{"formula": "Zn2TaN3", "sg": "Cmc21", "xc": "DFT-r2SCAN", "hole effective mass including the polaron correction [m0]": 2.4}
{"formula": "ZnTeO3", "sg": "Pbca", "xc": "DFT-r2SCAN", "hole effective mass including the polaron correction [m0]": 9.7}
{"formula": "AgAlTeS", "sg": "Cc", "xc": "r2SCAN+rVV10 and r2SCAN", "hole effective mass including the polaron correction [m0]": 0.56}
{"formula": "Cu2InAlSeS3", "sg": "P1", "xc": "DFT-r2SCAN", "hole effective mass including the polaron correction [m0]": 1.1}
{"formula": "LiErS2", "sg": "R-3m", "xc": "DFT-r2SCAN", "hole effective mass including the polaron correction [m0]": 2.2}
{"formula": "Cd2ZnS3", "sg": "Imm2", "xc": "DFT-r2SCAN", "hole effective mass including the polaron correction [m0]": 0.90}
{"formula": "ZnSnAsP", "sg": "Cc", "xc": "DFT-r2SCAN", "hole effective mass including the polaron correction [m0]": 0.30}
{"formula": "La3BeInS7", "sg": "P63", "xc": "DFT-r2SCAN", "hole effective mass including the polaron correction [m0]": 2.4}